DFT results

Crystal & Case & Method & Remark & E$_{sol}$(Ca) per Ca, rocksalt CaO absorbed, monoclinic ZrO$_2$ expelled [eV per Ca] \\
\hline
freestanding ($\bar{1}$11)-oriented monoclinic ZrO$_2$ (P21/c) thin film with a thickness of 6 cation layers & Zr-site Ca doping in the second metal layer, 1 Ca and 1 vacant O site per 44 Å² of film, uncapped & one-shot HSE06 on r2SCAN+rVV10 orbitals and geometries & not checked against measurements; includes a move of the O vacancy to the surface & 0.389 \\